Simulation summary

compound & space group & case & observed & method & remark & result \\
\hline
tetragonal zircon BiVO4 & I41/amd & (110) surface, 10.3 Å film & - & PBEsol & - & E_surf 0.53 J/m2 \\
orthorhombic ThGe2 (thorium digermanide) & Cmcm & (001) slab, slab thickness = 9.9 Å & - & PET-MAD-S 1.6 (machine-learned potential) & - & E_surf 0.99 J/m2 \\
trigonal Cd2MgO4Zn & P3m1 & Cd-site Li (LiCd) (site 1 of 2), 1/8 substitution & - & PBE & - & unit cell dimension a 3.403 angstrom; c-axis length 11.30 angstrom; ⟨d⟩ from the doped site to its 4 NNs 2.027 angstrom; relative variation of the volume per atom -2.901 % \\
hexagonal ZrN (zirconium(III) nitride) & P6_3/mmc & (10-10) slab, slab thickness = 8.2 Å & ZrN (Fm-3m): work function = 3.9 eV & LDA & - & work function φ 3.61 eV \\
Cd2ZnTe3 & Imm2 & (010) surface, 6.7 Å film & - & PBEsol & - & E_surf 0.31 J/m2 \\
TaPbS2 & P-6m2 & - & - & MS2 & doubtful & DOS near EF (about ±0.4 eV) 0.280 states/eV per atom \\
rhombohedral AlInNSb & R3m & N-site C (CN), 1/7 substitution & - & LDA & - & energy of substitution 1.99 eV \\
monoclinic Ge5STe4 & Cm & - & - & HSE06@PBE & - & calculated VBM–CBM gap 0.59 eV \\
monoclinic Mo2S3Se & Pm & neutral Mo vacancy (VMo) (next to 4 S and 2 Se), 36-atom cell, chemical potentials of the pure elements & - & PET-OMAD-S+D3(BJ) (machine-learned potential) & - & formation energy E_f 5.66 eV \\
trigonal CdHgTe2 & P3m1 & - & - & PBEsol & - & average volume per atom 34.2 Å³ per atom \\
2H-tungsten(IV) telluride & P6_3/mmc & sheet, 2-layer & - & MS2 & - & E_vac − E_VBM 4.76 eV \\
CHf2Sn MAX phase & - & - & a = 3.3, c = 14.4 Å & r2SCAN & - & unit cell dimension a 3.333 angstrom; c-axis length 14.35 angstrom \\
ZnGeN2 & R3m & - & - & PBE & - & ΔHf 0.02 eV/atom \\
orthorhombic Mo3ReS8 & Pmm2 & S-site Se (SeS) (site 4 of 4), 1/16 substitution & - & PBE+D3(BJ) & - & unit cell dimension a 3.143 angstrom; unit cell dimension b 12.13 angstrom; c-axis length 5.464 angstrom; ⟨d⟩ from the doped site to its 3 NNs 2.522 angstrom; relative variation of the volume per atom 1.239 % \\
trigonal Cu2InO4Sc & P-3m1 & neutral In vacancy (VIn), 32-atom cell, chemical potentials of the pure elements & - & PBE & doubtful: it includes the strain energy of another functional's geometry & formation energy E_f 5.58 eV \\
monoclinic MoTe4W & Pm & sheet, 1-layer-thick film & - & LDA & doubtful: it includes the strain energy of another functional's geometry & ΔHf -0.15 eV/atom \\
monoclinic HfZrO4 (hafnium zirconate) & P2_1 & neutral Hf interstitial (Hf_i), 24-atom cell, chemical potentials of the pure elements & - & MACE-MPA-0+D3(BJ) (machine-learned potential) & - & formation energy E_f 4.11 eV \\
trigonal Mg2S3Se3SnZn3 & P31m & - & - & PET-OMat-S (machine-learned potential) & - & Γ-point frequency of the computational cell's topmost phonon branch 311.9 cm^-1 \\
trigonal MoS2Se2W & P3m1 & S-site Br (BrS) (site 1 of 4), 1/12 substitution & - & r²SCAN+D3(BJ) & - & unit cell dimension a 3.238 angstrom; c-axis length 25.55 angstrom; ⟨d⟩ from the doped site to its 3 NNs 2.639 angstrom; relative variation of the volume per atom 0.776 % \\
zincblende GeSi & - & Ge-site P (PGe), 1/16 substitution & - & PET-OMat-S (machine-learned potential) & - & energy of substitution 0.06 eV \\
rhombohedral N2RuZr(11-20) & R-3m & slab thickness = 5.0 Å & - & PBEsol & doubtful: it includes the strain energy of another functional's geometry & E_surf 3.19 J/m2 \\
triclinic C5GeSi6 & P1 & neutral Si vacancy (VSi) (site 4 of 6), 24-site supercell & - & PBE & - & DOS near EF (about ±0.4 eV) 0.153 states/eV per atom \\
YScN2 & P4/mmm & - & - & r2SCAN & - & mh* (harmonic average over directions) 0.366 mₑ \\
CoSi & - & (001) film, about 9 Å thick, with Fe for the outermost Co & - & PBEsol & - & work function φ 4.53 eV \\
trigonal Ag2MnO4Si & P-3m1 & biaxially strained by +3% in the ordered crystal's own (0001) plane & - & PBEsol & - & unit cell dimension a 2.845 angstrom; c-axis length 15.84 angstrom \\
CaF2-type cobalt disilicide(111) & - & slab thickness = 18.4 Å & CoSi2 (Fm-3m): work function = 4.4 eV & PBEsol & - & work function φ 5.17 eV \\
trigonal AgScSn & P31m & neutral Sc vacancy (VSc), 27-atom cell, chemical potentials of the pure elements & - & r2SCAN & - & formation energy E_f 2.65 eV \\
monoclinic AgAsO2 & C2 & - & - & PBE & - & calculated min. direct gap 2.570 eV \\
tetragonal InN5Sc3Y(110) & I4mm & slab thickness = 4.6 Å & - & PBE & doubtful: it includes the strain energy of another functional's geometry & E_surf 0.86 J/m2 \\
trigonal Se6Sn2Ti & P-3m1 & Se-site P (PSe) (site 3 of 3), 1/24 substitution & - & LDA & doubtful: the moment doesn't fit the electron count, so bands are partly filled on this k-mesh & net spin magnetic moment per cell 0.590 μB; largest local magnetic moment (spin contribution) 0.179 μB \\
hexagonal BrCl3Mg2(11-20) & P-6m2 & slab thickness = 6.5 Å & - & LDA & - & E_vac − E_VBM 6.71 eV \\
Ta2C (ditantalum carbide) & - & (10-10) film, approx. thickness 8 Å, V instead of the outermost Ta & - & PBEsol & - & net spin moment 0.33 Bohr magnetons per atom \\